| Compound | System | Method | Remark | Initial-state energy (molecule next to the bond) referenced to the free gas and the bare glass [eV] |
|---|---|---|---|---|
| phosphosilicate glass with one P to eight Si (modelled as Si32P4O74) | reaction P-O + HF → P-F + H-O of one molecule with one P-O bond, at one 1.59 Å bond picked for a low product, with the attacked P bonded to 4 O, and the leaving O to 2 P at an angle of 132° to the bond | rev-vdW-DF2 on r2SCAN+rVV10 geometries | not checked against measurements; the glass is a bond-switching model | -0.65 |
| organosilicate glass (SiCOH) with CH3/Si = 1/3 (Si30C10O55H30 model) | reaction Si-O + HCl → Si-Cl + H-O of one molecule with one Si-O bond, one 1.63 Å bond chosen for a low-energy final state, first coordination shell 3 O + 1 C around the attacked Si and 2 Si around the leaving O, whose bond angle is 151° | PBE0-D3(BJ) on r2SCAN+rVV10 geometries | not checked against measurements; the glass is a bond-switching model | -0.06 |
| hydrogenated amorphous silicon carbonitride (SiCN:H) with 39% H (modelled as Si36N22C28H54) | reaction Si-C + NH3 → Si-NH2 + H-C of one molecule with one Si-C bond, at one 1.89 Å bond picked for a low product, with the attacked Si bonded to 1 H, 1 N and 2 C, and the leaving C to 1 H and 3 Si at angles of 90°, 110° and 146° to the bond | r2SCAN on r2SCAN+rVV10 geometries | not checked against measurements; the glass is a bond-switching model | -0.26 |
| OSG network (SiCOH) of composition Si32C16O48H32 whose bridging units are 25% CH2 | reaction Si-C + NH3 → Si-NH2 + H-C of one molecule with one Si-C bond, at one 1.86 Å Si–C linkage selected for a low-energy saddle point, target Si bonded to 2 O and 2 C, leaving C to 2 H and 2 Si, with Si–C–X angles of 105°, 106° and 126° | PBE0-D3(BJ) on r2SCAN+rVV10 geometries | not checked against measurements; the glass is a bond-switching model | -0.37 |
| a-Ta2O5 | reaction Ta-O + NH3 → Ta-NH2 + H-O of one molecule with one Ta-O bond, for cleavage of one 2.04 Å bond selected for a low transition-state energy, where the attacked Ta has 6 O neighbors and the departing O has 2 Ta neighbors, with an Ta–O–Ta angle of 159° | rev-vdW-DF2 on r2SCAN+rVV10 geometries | not checked against measurements; a learned potential made the glass; other bonds change too; the search is unsure in glasses with a metal; includes a lasting rearrangement of the glass | -0.51 |
| non-crystalline SiO2 with 1 mol of OH per 6 mol of Si (simulation cell Si36O75H6) | reaction Si-OH + H2O → Si-OH + H2O of one molecule with one Si-OH bond, at a 1.61 Å scissile bond chosen as representative, where the attacked silicon has 4 O ligands and the leaving oxygen binds 1 H and 1 Si at 127° to the bond | rev-vdW-DF2 on r2SCAN+rVV10 geometries | not checked against measurements; the glass is a bond-switching model | -0.48 |
| Si40C44H60 model of a-SiC:H at 42 at% H | reaction Si-C + NH3 → Si-NH2 + H-C of one molecule with one Si-C bond, attack at Si in 4-fold C coordination, breaking a typical 1.9 Å bond to C, which has 2 H and 2 Si nearest neighbors and bond angles of 106°, 108° and 109° with that bond | rev-vdW-DF2 on r2SCAN+rVV10 geometries | not checked against measurements; the glass is a bond-switching model | 0.08 |
| SiCO glass without hydrogen (carbon content 9 at.%, represented by Si42C10O64) | reaction Si-O + NH3 → Si-NH2 + H-O of one molecule with one Si-O bond, for one representative 1.66 Å Si–O bond, attacked Si coordinated by 3 O and 1 C, leaving O by 2 Si, Si–O–Si angle 129° | r2SCAN on r2SCAN+rVV10 geometries | not checked against measurements; the glass is a bond-switching model; other bonds change too | -0.44 |
| non-crystalline SiCN hydrogenated to 21 at.% H (cell formula Si46N32C26H28) | reaction Si-C + HF → Si-F + H-C of one molecule with one Si-C bond, for one representative 1.91 Å Si–C bond, attacked Si coordinated by 2 N and 2 C, leaving C by 1 H and 3 Si, at 97°, 112° and 127° to the breaking bond | rev-vdW-DF2 on r2SCAN+rVV10 geometries | not checked against measurements; the glass is a bond-switching model; this glass's gap and easiest reactions may be those of defects | -0.55 |
| a-Si4O5N2 | reaction Si-O + H2O → Si-OH + H-O of one molecule with one Si-O bond, single typical site: bond length 1.62 Å, Si under attack with 4 O neighbors, departing O with 2 Si neighbors and a bond angle of 128° | rev-vdW-DF2 on r2SCAN+rVV10 geometries | not checked against measurements; a learned potential made the glass | -0.38 |
| amorphous MgSiO3 | reaction Si-O + H2O → Si-OH + H-O of one molecule with one Si-O bond, at one 1.61 Å bond picked as typical, with the attacked Si bonded to 4 O, and the leaving O to 1 Si and 3 Mg at angles of 82°, 99° and 113° to the bond | r2SCAN+rVV10 | not checked against measurements; a learned potential made the glass; other bonds change too; the search is unsure in glasses with a metal | 0.03 |
| amorphous Zr2Al2O7 | reaction Al-O + NH3 → Al-NH2 + H-O of one molecule with one Al-O bond, at one 1.96 Å bond picked as typical, with the attacked Al bonded to 5 O, and the leaving O to 1 Al and 2 Zr at angles of 102° and 139° to the bond | r2SCAN on r2SCAN+rVV10 geometries | not checked against measurements; a learned potential made the glass; other bonds change too; the search is unsure in glasses with a metal | 1.47 |
| F-doped silicon oxide (SiOF) with 7 at.% F (amorphous Si36F8O68 model) | reaction Si-O + HCl → Si-Cl + H-O of one molecule with one Si-O bond, for cleavage of one 1.62 Å bond selected for a low transition-state energy, where the attacked Si has 4 O neighbors and the departing O has 2 Si neighbors, with an Si–O–Si angle of 131° | r2SCAN+rVV10 | not checked against measurements; the glass is a bond-switching model | -0.37 |
| a-Hf2Si2O5N2 | reaction Hf-O + HF → Hf-F + H-O of one molecule with one Hf-O bond, for a single 2.04 Å bond selected for its low transition-state energy, attacked Hf coordinated by 2 N and 3 O, leaving O by 3 Hf at 100° and 143° to that bond | PBE0-D3(BJ) on r2SCAN+rVV10 geometries | not checked against measurements; a learned potential made the glass; the search is unsure in glasses with a metal | -0.75 |
| sp²-hybridized amorphous BN | reaction B-N + HF → B-F + H-N of one molecule with one B-N bond, single typical site: bond length 1.46 Å, B under attack with 3 N neighbors, departing N with 3 B neighbors and angles to the bond of 121° and 129° | r2SCAN on r2SCAN+rVV10 geometries | not checked against measurements; the glass is a bond-switching model | -0.39 |
| BPSG with an atomic ratio B:P:Si = 3:2:14 (modeled as Si28B6P4O75) | reaction P=O + NH3 → P(NH2)-OH of one molecule with one P=O bond, selected typical bond: 1.45 Å, bonds from target P to O: 1.45, 1.57, 1.57 and 1.60 Å, coordination of the double-bond O: 1 P | r2SCAN+rVV10 | not checked against measurements; the glass is a bond-switching model; other bonds change too | 0.25 |
| amorphous SiBCN network in which 8% of the atoms are hydrogen (simulation cell Si28B24N54C8H10) | reaction B-C + HF → B-F + H-C of one molecule with one B-C bond, at one B–C bond (1.59 Å) chosen for its low-lying transition state, where the attacked B has 2 N and 1 C neighbors and the leaving C has 3 B and 1 Si, at 99°, 116° and 126° to the bond | rev-vdW-DF2 on r2SCAN+rVV10 geometries | not checked against measurements; the glass is a bond-switching model; this glass's gap and easiest reactions may be those of defects | -0.78 |
| Si44N62H26 model of a-SiN:H with 20% hydrogen content | reaction Si-H + HF → Si-F + H2 of one molecule with one Si-H bond, attack at Si bearing 1 H and 3 N, leaving H attached to 1 Si, one 1.49 Å bond chosen as representative | PBE0-D3(BJ) on r2SCAN+rVV10 geometries | not checked against measurements; the glass is a bond-switching model | -0.44 |
| amorphous Na2Si2O5 | reaction Si-O + H2O → Si-OH + H-O of one molecule with one Si-O bond, at one 1.63 Å bond picked as typical, with the attacked Si bonded to 4 O, and the leaving O to 2 Si and 1 Na at angles of 117° and 122° to the bond | r2SCAN on r2SCAN+rVV10 geometries | not checked against measurements; a learned potential made the glass; other bonds change too; the search is unsure in glasses with a metal | -0.78 |
| organosilicate glass (SiCOH) with CH3/Si = 1 (Si22C22O33H66 model) | reaction Si-O + H2O → Si-OH + H-O of one molecule with one Si-O bond, a single 1.62 Å bond, picked for its low TS energy, between the attacked Si (bound to 3 O, 1 C) and the leaving O (bound to 2 Si, bond angle 152°) | rev-vdW-DF2 on r2SCAN+rVV10 geometries | not checked against measurements; the glass is a bond-switching model | -0.11 |
| hydrogenated silicon-rich silicon nitride (SRN, a-SiN:H, H atomic fraction 13%) represented by Si52N56H16 | reaction Si-N + H2 → Si-H + H-N of one molecule with one Si-N bond, at one 1.79 Å bond picked for a low product, with the attacked Si bonded to 3 N and 1 Si, and the leaving N to 3 Si at angles of 111° and 128° to the bond | r2SCAN+rVV10 | not checked against measurements; the glass is a bond-switching model | 0.16 |
| low-k organosilicate glass (SiCOH) with a 2:3 CH3:Si ratio (Si27C18O45H54 supercell) | reaction Si-CH3 + H2O → Si-OH + CH4 of one molecule with one Si-CH3 bond, for one representative 1.83 Å Si–C bond, attacked Si coordinated by 3 O and 1 C, leaving C by 3 H and 1 Si, at 108°, 111° and 113° to the breaking bond | r2SCAN+rVV10 | not checked against measurements; the glass is a bond-switching model | -0.49 |
| a-SrTiO3 | reaction Ti-O + H2O → Ti-OH + H-O of one molecule with one Ti-O bond, at a representative 1.87 Å Ti–O bond, attacked Ti coordinated by 4 O, leaving O by 2 Ti and 2 Sr at 89°, 91° and 136° to the bond | r2SCAN on r2SCAN+rVV10 geometries | not checked against measurements; a learned potential made the glass; other bonds change too; the search is unsure in glasses with a metal | 0.25 |
| amorphous SiOCN with 11% H (modelled as Si40O40N18C10H14) | reaction Si-N + HCl → Si-Cl + H-N of one molecule with one Si-N bond, at one 1.81 Å bond picked as typical, with the attacked Si bonded to 2 O and 2 N, and the leaving N to 3 Si at angles of 106° and 127° to the bond | r2SCAN on r2SCAN+rVV10 geometries | not checked against measurements; the glass is a bond-switching model | 0.22 |